Simulation summary

We ran DFT (r2SCAN) on AlCrFeRu (No. 216) and found that its computed electronic band gap is 0.00 eV.
When AgAl2Cu4Ni5 (No. 8) is calculated with hybrid DFT (HSE06), the computed electronic band gap is 0.00 eV.
When Ni6SiTa (No. 123) (lattice parameters set to TaNi6Ga values) is calculated with r2SCAN-L, the computed electronic band gap is 0.00 eV.
We ran DFT-LDA on ordered MoS0.5Te1.5 (No. 164) (P3m1 site ordering, fraction of unlike pairs = 14%) (remark: doubtful: so small a gap may close between the k-points) and found that its computed electronic band gap is 0.03 eV.
We ran B3PW91 on CdPb3Se4 (No. 121) and found that its computed electronic band gap is 1.79 eV.
When MgMn3SSeTe2 (No. 8) is calculated with evGW@r2SCAN, the computed electronic band gap is 2.33 eV.
When scheelite SrWO4 (I41/a) is calculated with AK13, the computed electronic band gap is 5.02 eV.
We ran hybrid DFT (HSE06) on CdPd2Pt (No. 123) and found that its computed electronic band gap is 0.00 eV.